At the r2SCAN meta-GGA level, an O atom (bonded to 2 In and 1 Ga; 3.48 Å from the defect) at interstitial H (charge -1; as a hydroxyl; nearest metals Ga at 2.5 Å, In at 2.6 Å, In at 2.9 Å, Ga at 2.9 Å and In at 3.0 Å) in InGaZnO<sub>4</sub> in a low-density amorphous state at 5.24 g/cm³ (remark: not checked against measurements; a learned potential made the glass; metals trap two of the electrons, and in HSE06 such forms are almost never as stable as charge +1; includes a lasting rearrangement of the glass; without the cell's charged background, about 0.2 eV higher per unit of positive charge; with the core hole its sign may differ) shows an initial-state O 1s binding-energy shift (relative to its element's mean in the defect-free film) of -0.39 eV and an initial-state O 1s binding-energy shift (relative to the same atom without the defect) of 0.03 eV.